Calculated properties

Calculations on the reaction O-Si(NMe2)3* + NH3 → O-Si(NH2)(NMe2)2* + HNMe2 (co-reactant's ligand exchange; following O-H* + Si(NMe2)4 → O-Si(NMe2)3* + HNMe2; the grafted Si is bonded to one O of the surface) on low-cristobalite SiO2(101) carrying 4.9 single (Q³) SiOH groups per 100 Å² (computational cell spanning 1.63 nm^2) with transition-state theory on r2SCAN+rVV10 (remark: this method missed its lab check on barriers; a higher saddle may lie on the way) yield a log_10 r for barrier crossing from the gas phase (r in s⁻¹ per unoccupied site, p = 1 Torr, T = 100 °C) of -11.1, a log_10 r for barrier crossing from the gas phase (r in s⁻¹ per unoccupied site, p = 1 Torr, T = 200 °C) of -8.7, a log_10 r for barrier crossing from the gas phase (r in s⁻¹ per unoccupied site, p = 1 Torr, T = 300 °C) of -7.1, a log_10 r for barrier crossing from the gas phase (r in s⁻¹ per unoccupied site, p = 1 Torr, T = 400 °C) of -5.9, a base-10 logarithm of the forward reaction rate constant (s⁻¹) from the adsorbed complex at 100 °C of -9.6 and a base-10 logarithm of the forward reaction rate constant (s⁻¹) from the adsorbed complex at 200 °C of -5.4.